Crystal & Space group & Case & Functional & Remark & Result \\
\hline
NbRuB3 & Cmcm & - & GGA-PBEsol & - & net spin moment 0.00 μB per atom \\
Sr2Ni5Si3 & R-3m & - & r2SCAN+rVV10 & - & spin polarization P of the electric current (P < 0 for minority spin) 0.0 %; √⟨v_F²⟩ 5.88 10⁵ m/s; ρλ product 11.9 10⁻¹⁶ Ω m²; ρλ along the best axis 8.0 10⁻¹⁶ Ω m²; max. eigenvalue of the ωp tensor 6.28 eV \\
GaV3Ta2 & Cm & - & r²SCAN & - & average volume per atom 15.0 Å³/atom \\
PbICl & C2/m & - & r2SCAN+rVV10 & - & average volume per atom 31.9 Å³/atom \\
YMgHg2 & Fm-3m & - & r²SCAN & - & net spin moment 0.00 μB per atom \\
CsNbB2O6 & Cm & element: Cs & PBEsol, harmonic & - & lowest non-acoustic phonon frequency at Γ using the PBEsol functional (negative values denote imaginary modes) 48 1/cm; highest Γ-point phonon frequency without LO-TO splitting (PBEsol) 1353 1/cm; lowest phonon frequency at cell-doubling q-points (PBEsol, negative if imaginary) 12 1/cm; most negative imaginary-mode wavenumber calculated with the PBEsol functional (0 if none) 0 1/cm; PBEsol highest phonon frequency ω_max 1497 1/cm; PBEsol mean phonon frequency ⟨ω⟩ 495 1/cm \\
Cr2VC2 & Cmcm & - & r²SCAN & - & largest atom-resolved magnetic moment 1.83 μB; magnetic polarization J 0.00 T; Fermi-level spin polarization magnitude 0.0 %; energy change from FM to the most stable non-FM ordering -117 meV per magnetic atom \\
perovskite RhSmO3 & - & - & HSE & 4f levels left out & computed energy gap 2.40 eV \\
GaInMg2N & P3m1 & - & the learned potential PET-MAD, at its own relaxed structure and not DFT's & - & volume after relaxation with a machine learning potential 17.07 Å³/atom; formation energy ΔEf with structures relaxed and evaluated by a machine-learned interatomic potential -0.445 eV atom⁻¹; machine-learned force field energy above the hull of competing phases at MLFF-optimised geometries 65 meV atom⁻¹ \\
RbGeSiH & Pmn21 & - & HSE & - & computed energy gap 1.65 eV \\
CaTaO2N & Cmc21 & - & r²SCAN & - & heat of formation -2.61 eV atom⁻¹ \\
Be2Th3Si3H & P-62m & - & GGA-PBEsol & - & resistivity ρ at 300 K 66.2 μΩ·cm \\
Li6CoF8 & Fm-3m & - & r2SCAN+U & - & largest atom-resolved magnetic moment 2.60 μB; magnetic polarization J 0.00 T; energy change from FM to the most stable non-FM ordering -0.7 meV per magnetic atom \\
Sm2ONCl & P3m1 & - & r²SCAN & - & average volume per atom 19.0 Å³/atom \\
AlAg2IO6 & Fm-3m & - & r²SCAN & - & heat of formation -0.84 eV atom⁻¹ \\
stannous hydroxychloride & C2/m & - & BSE on r2SCAN & - & linear dichroism in O K-edge XAS 3.467 Mb; energy of the first O K-edge peak below the conduction band minimum (BSE) 0.0 eV \\